Zr4NbC4, slab model of the (001) surface, about 9 Å thick (on the ordered crystal's own axes), with Ge for the outermost C; PBEsol; electronic density of states near the Fermi level (within about 0.2 eV): 0.661 states/eV per atom